Calculated properties

Crystal & Space group & System & Theory & Remark & net spin moment [Bohr magnetons per atom] \\
\hline
Mn$_2$Pd$_2$Ni$_3$ & C2/m & - & DFT (r2SCAN) & - & 1.50 \\
MgMn$_2$Hg$_2$Te$_5$ & Imm2 & with the lattice vectors of MgCd$_2$Hg$_2$Te$_5$ & hybrid DFT (HSE06) & - & 1.00 \\
FeSCl7 & P1 & - & TPSSh & - & 0.56 \\
BaMn$_2$F$_6$ & P$\bar{3}$1m & parallel spin alignment & DFT (r2SCAN) & - & 1.11 \\
Cs$_2$FeBrF$_6$ & I4/mmm & AFM stacking of FM (110) layers & DFT (r2SCAN) & - & 0.00 \\
GdPdAl & P-62m & - & DFT (LDA) & - & 2.47 \\
Mn3Sn & P63/mmc & at 2 GPa & DFT (r2SCAN) & - & 2.74 \\
Pt$_5$NiP & P4/mmm & - & DFT (LDA) & - & 0.00 \\
MnSb$_4$Se$_7$ & C2/m & moments aligned ↑↑↓ & DFT (LDA) & - & 0.14 \\
Mn$_2$Pd$_3$Ni$_5$ & P4/mmm & - & DFT (r2SCAN) & - & 1.21 \\
TaWCo$_9$Cu & R3m & - & DFT (PBEsol) & - & 0.69 \\
NdAuIn$_3$ & I4mm & - & hybrid DFT (HSE06) & - & 0.62 \\
WIr$_3$Co$_2$ & C2/m & -2.25% [001] uniaxial strain & DFT (PBEsol) & doubtful & 0.36 \\
Mn$_6$BSi$_2$ & P$\bar{6}$2m & AFM stacking of FM (0001) layers & DFT (PBEsol) & - & 0.80 \\
Co$_4$Cu$_5$ & I4/mmm & - & SOGGA & - & 0.68 \\
InTi4NiSe8 & F-43m & - & DFT (r2SCAN) & doubtful & 0.20 \\